{"compound": "Li₄ZnTeO₆", "space_group": "C2/c", "method": "HSE06 hybrid DFT", "magnetic moment [μB per atom]": 0.00}
{"compound": "Na₂Li₂Ru₇Ga₂Al₆", "space_group": "Cmcm", "method": "r2SCAN+rVV10", "volume [Å³ per atom]": 16.3}
{"compound": "LiMnScWO₆", "space_group": "R3", "method": "HSE06 hybrid DFT", "largest atomic moment [μB]": 4.11, "magnetisation [T]": 0.00, "lead of parallel spins over the best other order [meV per magnetic atom]": -5}
{"compound": "V6Mo5Ru", "space_group": "Immm", "system": "(001) surface", "method": "r2SCAN meta-GGA", "surface energy [J/m²]": 2.94}
{"compound": "ScFe", "space_group": "Pm3̄m", "system": "(110) slab", "method": "r2SCAN meta-GGA", "surface energy [J/m²]": 0.75}
{"compound": "KMo₂O₅", "space_group": "Immm", "method": "r2SCANh", "density [g/cm³]": 4.62, "energy above competing phases [meV/atom]": 205}
{"compound": "Cd2Zn2PSe2Br", "space_group": "P-3m1", "method": "r2SCAN+rVV10", "magnetic moment [μB per atom]": 0.00}
{"compound": "Cs₂PtTe₂S", "space_group": "C2/m", "method": "HSE06 hybrid DFT", "computed least direct gap [eV]": 1.62, "computed band gap with spin-orbit coupling [eV]": 1.15}
{"compound": "Hf3Nb6C8", "space_group": "P-31m", "system": "(11-22) surface", "method": "RPBE", "adsorption energy of H by RPBE [eV]": -0.52, "adsorption energy of N by RPBE [eV]": -1.35, "adsorption energy of H less that of N by RPBE [eV]": 0.83}
{"compound": "Nd2Ni2In", "space_group": "Immm", "system": "(001) surface, no spin", "method": "r2SCAN meta-GGA", "surface energy [J/m²]": 1.09}
{"compound": "filled skutterudite UFe₄P₁₂", "method": "r2SCAN meta-GGA", "computed band gap [eV]": 0.38, "experimental value": "band gap = 0.05 eV (filled skutterudite, single crystal, transport gap from exp(Eg/2kT) fit, resistivity vs temperature)"}
{"compound": "Ca7Co8N8", "space_group": "P-4m2", "method": "r2SCAN meta-GGA", "volume [Å³ per atom]": 15.3}
{"compound": "Mo₂SiSe₂S₄", "space_group": "Cmm2", "method": "r2SCAN+rVV10", "volume [Å³ per atom]": 23.2}
{"compound": "Ga₄Ge₃O₁₂", "space_group": "C2/m", "method": "HSE06 hybrid DFT", "volume [Å³ per atom]": 10.2}
{"compound": "Pd₃AgSn₄", "space_group": "P6₃/mmc", "system": "(303̄1) slab", "method": "r2SCAN meta-GGA", "surface energy [J/m²]": 0.96}
{"compound": "Ni₂Zn₁₄Si₁₇P₃₁", "space_group": "P2", "method": "r2SCANh", "largest atomic moment [μB]": 1.03, "magnetisation [T]": 0.01}